{"compound": "alpha-Al2O3", "space_group": "R-3c", "system": "H_i–H_i", "method": "HSE06", "remark": "shallow levels aren't counted", "min. stable charge state [e]": -2}
{"compound": "α-quartz SiO2", "space_group": "P3_221", "system": "Hf_Si–Cu_i", "method": "HSE06", "remark": "the host may rearrange around Hf_Si–Cu_i(-1); shallow levels aren't counted", "min. stable charge state [e]": -1}
{"compound": "monoclinic HfO2", "space_group": "P21/c", "system": "interstitial Li", "method": "HSE06", "remark": "some electrons of Li_i(-1) may be the host's own; shallow levels aren't counted", "min. stable charge state [e]": -1}
{"compound": "monoclinic ZrO2", "space_group": "P21/c", "system": "Mg on Zr's site next to Ti on Zr's site", "method": "HSE06", "remark": "shallow levels aren't counted", "min. stable charge state [e]": -3}